Simulation summary

InGaZnO4 (amorphous), O atom (neighbours Ga at 1.87 Å (which has 4 O), Ga at 1.87 Å (4 O), In at 2.13 Å (4 O); 2.81 Å from the defect) at an O vacancy holding one H (charge +1; as H on metal; the missing O was bonded to 3 In and 1 Ga; nearest metals In at 2.2 Å, Ga at 2.3 Å, In at 2.3 Å, In at 2.7 Å and Ga at 3.6 Å); HSE06 on r2SCAN geometries (remark: such values missed their lab check; a learned potential made the glass); oxygen-17 quadrupolar coupling C_Q: 7.10 MHz; EFG asymmetry parameter η: 0.26